Calculated properties

C2N2O (Cmce) by PBEsol0 → optical absorption threshold at 10 per micron 8.555 eV, optical reflectance for 589 nm light 4.175 %, refractive index at 589 nm 1.514, optical constant k at λ = 589 nm 0.000, refractive index at 193 nm 1.683, optical constant k at λ = 193 nm 0.000
Zn2Rh4HfLi (P4/mmm) by PBEsol → E_form -0.52 eV per atom
C5H4F2OS2 (C2/c) by r2SCAN+D3(BJ)-ATM (remark: doubtful) → mh* (harmonic average over directions) 3.903 mₑ
Al2GaSc3N6 (Cm) by r²SCAN → conduction-band effective mass 0.79 mₑ
ZrGa3 (I4/mmm) by r²SCAN → density of states within about 0.2 eV of the Fermi energy 0.257 states/eV per atom, average band velocity magnitude at EF 8.004 10⁵ m/s, modulus of rigidity (Hill average) 82.37 GPa, E_Hill 197.7 GPa, second-order elastic constant C11 200.0 GPa, second-order elastic constant C12 94.37 GPa
Co2Ag2In3Sb3 (P3m1), -1.2% uniaxial strain parallel to [1-100] by PBEsol → V/N 20.6 Å³ per atom
Ge2ZrF8 (C2/m), +1% uniaxial strain parallel to [010] by r2SCAN+rVV10 → V/N 14.9 Å³ per atom
Sn2Si4C3Ge3 (Pmm2), -2% (010) biaxial strain by r²SCAN → maximum distance from Sn to its first-shell neighbors 2.221 Å, out-of-plane strain ε⊥ for the (010) orientation 1.274 %
Zr4SiN5 (R-3m) by r²SCAN → V/N 11.3 Å³ per atom
ZrFe2In (P4/mmm) by r²SCAN (remark: doubtful: it relaxed to a cell whose proportions differ from the given one's by over 8%) → net magnetic moment μ 1.09 μB/atom
Al2RhCuCo4 (Cmmm) by LDA (remark: doubtful: it includes the strain energy of another functional's geometry) → E_form -0.19 eV per atom
SnCaI4 (C2/m) by DD-RSH-CAM → calculated minimum direct band gap 3.413 eV